Q: What does PBEsol ΔSCF on r2SCAN+rVV10 geometries give for a C atom (in C2H5Al; bonded to 3 H and C) of the adsorbed product of the step O-H* + O-AlEt2* → (O)2AlEt* + C2H6 (earlier: AlEt3 monomer binds at O-H and loses Et as C2H6) on amorphous SiO₂ with 4.1 OH groups/nm² (coverage 0.69 per nm²) (remark: its lab check passed, but had no case like this; one small patch, and a learned potential made the glass; the surface is metastable, as it has a lower form; the product may have lower forms)?
A: The C 1s binding energy (referenced to the vacuum level of the adsorbate-free surface, calibrated to one measured line) is 290.54 eV.